First-principles data

We ran DFT-r2SCAN on tetragonal V64C15S (space group I-4m2) (nonmagnetic calculation) and found that its calculated energy gap is 0.00 eV.

We ran r2SCAN+rVV10 on tetragonal ScIn3S6 (space group I4_1/amd) and found that its formation energy per atom is -1.11 eV per atom.

When Ba12TiRu3O28 (space group P1) is calculated with DFT-r2SCAN, the formation energy per atom is -2.10 eV per atom.

When La3BiO (space group Pm-3m) is calculated with r2SCAN+rVV10, the shear modulus is 29 GPa and the Young's modulus is 77 GPa.

We ran r2SCAN+rVV10 on the (110) surface of AgCuCdGeSe4 (space group I-4) and found that its E_surf is 0.64 J/m².

We ran DFT-r2SCAN on the (112) surface of Ca2AgAu2 (space group Immm) and found that its E_surf is 0.73 J/m².

We ran r2SCAN+rVV10 on cubic TaRhSn (space group F-43m) and found that its formation energy per atom is -0.53 eV per atom.

When Zn_i in monoclinic Cu2CdGeSeS3 (space group Cm) is calculated with r2SCAN, against HSE06's band edges, the EC − ED is 0.68 eV and the deepest defect level measured from the nearest band edge is 0.68 eV.

We ran DFT-r2SCAN on tetragonal CoBe3 (space group I4/mmm) and found that its maximum atomic magnetic moment μ_max is 1.07 μB, its magnetization is 0.35 T, its absolute DOS spin polarization at EF is 99 % and its energy advantage of parallel spin alignment over the best alternative arrangement is 13 meV per magnetic atom.

We ran DFT-r2SCAN on Cl_i in orthorhombic TaV3C (space group Pnma) and found that its difference in total cell magnetic moment (with minus without one interstitial Cl atom) is 0.00 μB.

When the cubic Hf2ReCu (111) surface (space group Fm-3m) (alternate slab termination) is calculated with DFT-r2SCAN, the E_surf is 2.16 J/m².

We ran DFT-HSE06 on monoclinic Ga5P3Te3 (space group Cc) and found that its calculated energy gap is 0.93 eV.